amorphous SiO2 with 4.1 OH per nm², bis(cyclopentadienyl)ruthenium adsorbed on a full inhibitor layer of (dimethylamino)trimethylsilane (bound by SiMe3(NMe2) + H* → SiC3H9* + C2H7N; 2.8 per nm²), less one molecule per cell,, 1.45 nm² cell, gas at 10 Pa / transition-state theory on r2SCAN+rVV10 (remark: not checked against measurements; one patch of a glass that a learned potential made; the slab has a lower form; with estimated vibrations) / common logarithm of the fraction of sites occupied by the intact molecule at equilibrium at 250 °C, disregarding reactions: -6.5
amorphous Al2O3 with 7.2 OH/nm², Mo(CO)6 adsorbed on a full inhibitor layer of hexanethiol (bound by HexSH + OH* → C6H13S* + H2O; 4.5 per nm²), lateral cell area 1.11 nm², under 10 Pa of gas / transition-state theory on ωB97M-V//r2SCAN+rVV10 (remark: not checked against measurements; one patch of a glass that a learned potential made; the slab has a lower form; with estimated vibrations) / common logarithm of the fraction of sites occupied by the intact molecule at equilibrium at 250 °C, disregarding reactions: -8.8
bare W(110), MoOCl4 adsorbed on a full inhibitor layer of 3-hexyne (bound by hexyne → C6H9* + ½ H2; 3.4 per nm²), 1.48 nm² cell, gas at 10 Pa / transition-state theory on optB88-vdW//r2SCAN+rVV10 (remark: not checked against measurements; each molecule is taken to wait as the bound ion; the adsorbed precursor is ionized, so this holds only at about one per cell; with estimated vibrations) / common logarithm of the fraction of sites occupied by the intact molecule at equilibrium at 400 °C, disregarding reactions: -1.3
amorphous Si3N4 surface with 4.3 NH2 nm⁻² and 4.3 NH nm⁻², Hf(NO3)4 adsorbed on a full inhibitor layer of acetylacetone (enol) (bound by Hacac + NH2* → C5H7O2* + NH3; 3.4 per nm²), lateral cell area 1.16 nm², under 10 Pa of gas / transition-state theory on HSE06-D3(BJ)//r2SCAN+rVV10 (remark: not checked against measurements; one patch of a glass that a learned potential made; the slab has a lower form; with estimated vibrations) / common logarithm of the fraction of sites occupied by the intact molecule at equilibrium at 250 °C, disregarding reactions: -2.8
amorphous HfO2 with 6.7 OH/nm², tetrakis(tert-butoxo)hafnium adsorbed on a full inhibitor layer of butanethiol (bound by BuSH + OH* → C4H9S* + H2O; 3.3 per nm²), less one molecule per cell,, lateral cell area 1.19 nm², under 10 Pa of gas / transition-state theory on HSE06-D3(BJ)//r2SCAN+rVV10 (remark: not checked against measurements; crowded by its periodic images; one patch of a glass that a learned potential made; with estimated vibrations) / common logarithm of the fraction of sites occupied by the intact molecule at equilibrium at 250 °C, disregarding reactions: -7.5